cesium sodium vanadium oxide Cs2NaVO4 (space group No. 11), calculated at 300 K by r²SCAN -> phonon thermal conductivity (κph) 0.90 W/(m·K), lattice contribution to thermal conductivity in the isotopically pure limit 0.90 W/(m·K), lattice thermal conductivity of a polycrystal with 100 nm grains 0.76 W/(m·K), lattice thermal diffusivity (D_lat) 0.51 mm²/s, volumetric heat capacity at constant volume 1.76 MJ/(m³ K), heat-capacity-weighted anharmonic linewidth (% of frequency) 6.0
LaMo3B4O12 (space group No. 155), calculated at 300 K by r2SCAN+U -> phonon thermal conductivity (κph) 3.0 W/(m·K), lattice contribution to thermal conductivity in the isotopically pure limit 3.0 W/(m·K), lattice thermal conductivity of a polycrystal with 100 nm grains 2.4 W/(m·K), lattice thermal diffusivity (D_lat) 1.3 mm²/s, volumetric heat capacity at constant volume 2.34 MJ/(m³ K), heat-capacity-weighted anharmonic linewidth (% of frequency) 2.6
Sr2YSbO6 (space group P21/c), at 300 K by r²SCAN -> phonon thermal conductivity (κph) 3.3 W/(m·K), lattice contribution to thermal conductivity in the isotopically pure limit 3.3 W/(m·K), lattice thermal conductivity of a polycrystal with 100 nm grains 2.4 W/(m·K), lattice thermal diffusivity (D_lat) 1.4 mm²/s, volumetric heat capacity at constant volume 2.38 MJ/(m³ K), heat-capacity-weighted anharmonic linewidth (% of frequency) 2.5
ScKSeS (space group No. 160), calculated at 600 K by r²SCAN -> phonon thermal conductivity (κph) 2.2 W/(m·K), lattice contribution to thermal conductivity in the isotopically pure limit 2.2 W/(m·K), lattice thermal conductivity of a polycrystal with 100 nm grains 1.9 W/(m·K), lattice thermal diffusivity (D_lat) 1.3 mm²/s, volumetric heat capacity at constant volume 1.66 MJ/(m³ K), heat-capacity-weighted anharmonic linewidth (% of frequency) 3.7
calcium silver ruthenium oxide Ca2AgRuO6 (space group No. 146), calculated at 600 K by r²SCAN -> lattice contribution to the thermal conductivity parallel to a 2.1 W/(m·K), κph ∥ b 2.1 W/(m·K), κph ∥ c 1.8 W/(m·K)
M-type gadolinium tantalate, calculated at 600 K by r²SCAN -> phonon thermal conductivity (κph) 3.0 W/(m·K), lattice contribution to thermal conductivity in the isotopically pure limit 3.0 W/(m·K), lattice thermal conductivity of a polycrystal with 100 nm grains 2.5 W/(m·K), lattice thermal diffusivity (D_lat) 0.98 mm²/s, volumetric heat capacity at constant volume 3.03 MJ/(m³ K), heat-capacity-weighted anharmonic linewidth (% of frequency) 4.8
SrPtSbO6 (space group P312), at 300 K by r²SCAN (remark: metallic, and in good metals electrons carry most of the heat; the lattice part leaves out scattering by electrons, so may be too high) -> phonon thermal conductivity (κph) 5.5 W/(m·K), lattice contribution to thermal conductivity in the isotopically pure limit 5.5 W/(m·K), lattice thermal conductivity of a polycrystal with 100 nm grains 3.8 W/(m·K), lattice thermal diffusivity (D_lat) 2.5 mm²/s, volumetric heat capacity at constant volume 2.21 MJ/(m³ K), heat-capacity-weighted anharmonic linewidth (% of frequency) 1.4
Cu2Mg7O9 (space group P-1), at 300 K by r²SCAN -> lattice contribution to the thermal conductivity parallel to a 14 W/(m·K), κph ∥ b 10 W/(m·K), κph ∥ c 11 W/(m·K)
CrSb3P6O24 (space group No. 146), calculated at 300 K by r2SCAN+U -> lattice contribution to the thermal conductivity parallel to a 1.9 W/(m·K), κph ∥ b 1.9 W/(m·K), κph ∥ c 2.0 W/(m·K)
manganese scandium chromium oxide MnSc2CrO6 (space group No. 14), calculated at 600 K by r2SCAN+U -> phonon thermal conductivity (κph) 4.1 W/(m·K), lattice contribution to thermal conductivity in the isotopically pure limit 4.1 W/(m·K), lattice thermal conductivity of a polycrystal with 100 nm grains 3.4 W/(m·K), lattice thermal diffusivity (D_lat) 1.1 mm²/s, volumetric heat capacity at constant volume 3.71 MJ/(m³ K), heat-capacity-weighted anharmonic linewidth (% of frequency) 3.9
Ba6Te3Se2S (space group No. 12), calculated at 600 K by r2SCAN+rVV10 -> lattice contribution to the thermal conductivity parallel to a 2.0 W/(m·K), κph ∥ b 1.9 W/(m·K), κph ∥ c 1.9 W/(m·K)
MoO2Te (space group P-1), at 300 K by r2SCAN+U (remark: metallic, and in good metals electrons carry most of the heat; the lattice part leaves out scattering by electrons, so may be too high) -> lattice contribution to the thermal conductivity parallel to a 7.6 W/(m·K), κph ∥ b 7.8 W/(m·K), κph ∥ c 5.9 W/(m·K)
dinickel boride (Ni2B) (space group No. 140), calculated at 600 K by r²SCAN (remark: metallic, and in good metals electrons carry most of the heat; by r2SCAN, their part is 90 W/(m K) at 300 K; the lattice part leaves out scattering by electrons, so may be too high) -> lattice contribution to the thermal conductivity parallel to a 6.4 W/(m·K), κph ∥ b 6.4 W/(m·K), κph ∥ c 6.8 W/(m·K)
CuSe2Br (space group No. 14), calculated at 300 K by r2SCAN+rVV10 -> phonon thermal conductivity (κph) 1.1 W/(m·K), lattice contribution to thermal conductivity in the isotopically pure limit 1.1 W/(m·K), lattice thermal conductivity of a polycrystal with 100 nm grains 0.84 W/(m·K), lattice thermal diffusivity (D_lat) 0.67 mm²/s, volumetric heat capacity at constant volume 1.59 MJ/(m³ K), heat-capacity-weighted anharmonic linewidth (% of frequency) 2.5
magnesium cadmium zinc oxide Mg14CdZnO16 (space group No. 123), calculated at 600 K by r²SCAN -> lattice contribution to the thermal conductivity parallel to a 7.8 W/(m·K), κph ∥ b 7.8 W/(m·K), κph ∥ c 7.9 W/(m·K)
copper manganese vanadium sulfide CuMnVS4 (space group No. 74), calculated at 300 K by r²SCAN (remark: metallic, and in good metals electrons carry most of the heat; the lattice part leaves out scattering by electrons, so may be too high) -> lattice contribution to the thermal conductivity parallel to a 6.2 W/(m·K), κph ∥ b 6.5 W/(m·K), κph ∥ c 7.5 W/(m·K)
barium iron titanium oxide Ba3Fe2TiO9 (space group No. 186), calculated at 300 K by r2SCAN+U -> lattice contribution to the thermal conductivity parallel to a 3.1 W/(m·K), κph ∥ b 3.1 W/(m·K), κph ∥ c 3.7 W/(m·K)
GaLi3SiO5 (space group No. 33), calculated at 600 K by r²SCAN -> lattice contribution to the thermal conductivity parallel to a 5.0 W/(m·K), κph ∥ b 3.9 W/(m·K), κph ∥ c 6.9 W/(m·K)
Mg2SrBa3Si4O14 (space group No. 8), calculated at 600 K by r²SCAN -> phonon thermal conductivity (κph) 1.7 W/(m·K), lattice contribution to thermal conductivity in the isotopically pure limit 1.7 W/(m·K), lattice thermal conductivity of a polycrystal with 100 nm grains 1.5 W/(m·K), lattice thermal diffusivity (D_lat) 0.70 mm²/s, volumetric heat capacity at constant volume 2.49 MJ/(m³ K), heat-capacity-weighted anharmonic linewidth (% of frequency) 4.7
lutetium indium oxide LuInO3 (space group No. 185), calculated at 300 K by r²SCAN -> lattice contribution to the thermal conductivity parallel to a 8.8 W/(m·K), κph ∥ b 8.8 W/(m·K), κph ∥ c 11 W/(m·K)
platinum gallium oxide PtGaO4 (space group No. 109), calculated at 600 K by r²SCAN -> phonon thermal conductivity (κph) 10 W/(m·K), lattice contribution to thermal conductivity in the isotopically pure limit 10 W/(m·K), lattice thermal conductivity of a polycrystal with 100 nm grains 7.1 W/(m·K), lattice thermal diffusivity (D_lat) 2.8 mm²/s, volumetric heat capacity at constant volume 3.62 MJ/(m³ K), heat-capacity-weighted anharmonic linewidth (% of frequency) 1.9
La2GeS5 (space group No. 14), calculated at 300 K by r²SCAN -> phonon thermal conductivity (κph) 1.6 W/(m·K), lattice contribution to thermal conductivity in the isotopically pure limit 1.6 W/(m·K), lattice thermal conductivity of a polycrystal with 100 nm grains 1.1 W/(m·K), lattice thermal diffusivity (D_lat) 1.0 mm²/s, volumetric heat capacity at constant volume 1.58 MJ/(m³ K), heat-capacity-weighted anharmonic linewidth (% of frequency) 2.1
Ac2GeCl2 (space group No. 164), calculated at 600 K by r2SCAN+rVV10 -> phonon thermal conductivity (κph) 1.3 W/(m·K), lattice contribution to thermal conductivity in the isotopically pure limit 1.3 W/(m·K), lattice thermal conductivity of a polycrystal with 100 nm grains 0.98 W/(m·K), lattice thermal diffusivity (D_lat) 1.0 mm²/s, volumetric heat capacity at constant volume 1.31 MJ/(m³ K), heat-capacity-weighted anharmonic linewidth (% of frequency) 5.5
CaCuO2 (space group Cmcm), at 300 K by r²SCAN -> lattice contribution to the thermal conductivity parallel to a 5.2 W/(m·K), κph ∥ b 6.5 W/(m·K), κph ∥ c 10 W/(m·K)